DFT results

Calculations on AuMn4C2As (space group P-6m2, hexagonal) with PBEsol+DMFT yield a largest lasting moment of a d shell in the paramagnet of 2.450 μB and a largest instantaneous moment of a d shell of 2.911 μB. With DFT (r2SCAN), we obtain for CrMo2HfN4 (space group P3m1, trigonal) a reflectance at 589 nm of 62.10 %, a refractive index at 589 nm of 2.284, an extinction coefficient at 589 nm of 3.650, a refractive index at 193 nm of 2.339 and an extinction coefficient at 193 nm of 1.700. Calculations on Co2Ni2Ru3 (space group C2/m, monoclinic) with MACE-MPA-0 (machine-learned potential) yield a volume of 12.4 Å³ per atom. Calculations on Ni3Pd3Fe2 (space group Pm, monoclinic) (+0.75% (001) biaxial strain) with DFT-PBEsol yield a longest distance from Fe to its first shell of neighbours of 2.691 Å and a strain normal to the (001) plane of -0.529 %.